First-principles data

crystal	space group	case	functional	remark	result
Ta2Co2Al	P4/mbm	(100) surface, 13.6 Å film	r²SCAN+rVV10	-	density of states within about 0.2 eV of the Fermi level 0.709 states/eV per atom
PtPd4	I4/m, #87	(110) facet, 4.3 Å film	DFT (PBEsol)	-	density of states within about 0.2 eV of the Fermi level 2.002 states/eV per atom
Ta2MoFe	Fm-3m, #225	-	hybrid DFT (HSE06)	-	density of states within about 0.2 eV of the Fermi level 0.237 states/eV per atom
Au2Ag2SnBi	I4mm, #107	-	DFT (r2SCAN)	-	density of states within about 0.2 eV of the Fermi level 0.317 states/eV per atom
ordered Ta2Ge0.5Si0.5	-	(101)-oriented slab, about 8 Å thick	DFT (r2SCAN)	-	density of states within about 0.2 eV of the Fermi level 0.730 states/eV per atom
YSc2Ir3	P4/mmm, #123	-	hybrid DFT (HSE06)	doubtful	density of states within about 0.2 eV of the Fermi level 0.175 states/eV per atom
SrLa2	-	(110)-oriented slab, about 8 Å thick	WC	-	density of states within about 0.2 eV of the Fermi level 1.539 states/eV per atom
Zr6AlAs2	P-62m, #189	-	r²SCAN+D3(BJ)	-	density of states within about 0.2 eV of the Fermi level 0.284 states/eV per atom
Ti3Co	Imm2, #44	(100) facet, 7.1 Å film	DFT (PBEsol)	-	density of states within about 0.2 eV of the Fermi level 1.424 states/eV per atom
Sc2InN	-	(10-10)-oriented slab, about 14 Å thick (on the ordered crystal's own axes), with Ga for the outermost In	HISS	-	density of states within about 0.2 eV of the Fermi level 0.475 states/eV per atom
Au4InSnSb2	I4/mmm, #139	-	MS-B86bl	doubtful	density of states within about 0.2 eV of the Fermi level 0.499 states/eV per atom
Sc3Co2Zn	P4/mmm, #123	(101) facet, 5.9 Å film	DFT (r2SCAN)	-	density of states within about 0.2 eV of the Fermi level 0.512 states/eV per atom; spin polarisation near the Fermi level 0.38 %; largest spin moment on one atom 1.210 μB
Hf4CN3	P-3m1, #164	(11-20) facet, 7.9 Å film	vdW-DF2	-	density of states within about 0.2 eV of the Fermi level 0.515 states/eV per atom
BaRu2O6	Pbam, #55	(100) facet, 9.0 Å film	vdW-DF-cx	-	density of states within about 0.2 eV of the Fermi level 0.559 states/eV per atom
Mg3Zn2In	-	(110)-oriented slab, about 9 Å thick (on the ordered crystal's own axes), with Ca for the outermost Mg	hybrid DFT (HSE06)	-	density of states within about 0.2 eV of the Fermi level 0.360 states/eV per atom
Mg3PdIn	C2/m, #12	-	DFT (r2SCAN)	-	density of states within about 0.2 eV of the Fermi level 0.267 states/eV per atom
SrCaAu2Zn2	P-3m1, #164	-	BEEF-vdW	-	density of states within about 0.2 eV of the Fermi level 0.562 states/eV per atom
Sc4SiPS2	I-4m2, #119	(100) facet, 5.2 Å film	DFT (r2SCAN)	doubtful	density of states within about 0.2 eV of the Fermi level 0.407 states/eV per atom
Hf5Fe4Cu	P4/mmm	(110) surface, 8.7 Å film	HISS	-	density of states within about 0.2 eV of the Fermi level 0.395 states/eV per atom; largest spin moment on one atom 2.671 μB
Sr2PbGe2	Cmmm, #65	-	hybrid DFT (HSE06)	-	density of states within about 0.2 eV of the Fermi level 0.318 states/eV per atom
W3Cr2	P4/mmm, #123	-	HSEsol	-	density of states within about 0.2 eV of the Fermi level 0.325 states/eV per atom
Pd5Au4Bi	P4/mmm, #123	-	WC	-	density of states within about 0.2 eV of the Fermi level 0.429 states/eV per atom
Nb3B2	P4/mbm, #127	(101) facet, 5.8 Å film	DFT (r2SCAN)	-	density of states within about 0.2 eV of the Fermi level 0.607 states/eV per atom
TiNb5Mo6	Immm, #71	(001) facet, 6.8 Å film	HISS	-	density of states within about 0.2 eV of the Fermi level 0.875 states/eV per atom